Computed values

Formula, Space group, Method, Optical reflectivity R at 450 nm [%], Optical reflectivity R at 550 nm [%], Optical reflectivity R at 633 nm [%], Optical reflectivity R at 650 nm [%]
Al4IrPdY2, #38, r2SCAN meta-GGA, 46, 53, 57, 58
CCr2Ru, #160, r2SCAN meta-GGA, 68, 69, 68, 68
Co9FeTa2, #123, r2SCAN meta-GGA, 61, 61, 63, 62
Ge8Ni3Y4, #25, r2SCAN meta-GGA, 48, 50, 50, 50
Ba2Sr5Bi3P2, I4/mmm, r²SCAN+rVV10, 37, 35, 30, 29
LaOY2Zr, #123, r2SCAN meta-GGA, 56, 62, 61, 62
InSc2Si, #38, r2SCAN meta-GGA, 43, 48, 45, 44
Au4MgSc2Sn, #166, r2SCAN meta-GGA, 52, 56, 62, 63
PtScZn2, #59, r2SCAN meta-GGA, 52, 54, 56, 56
Ir2Ru, #139, r2SCAN meta-GGA, 75, 74, 75, 75
InRh2Si, #123, r2SCAN meta-GGA, 46, 49, 46, 46
AlGeNi6, #123, r2SCAN meta-GGA, 62, 68, 69, 69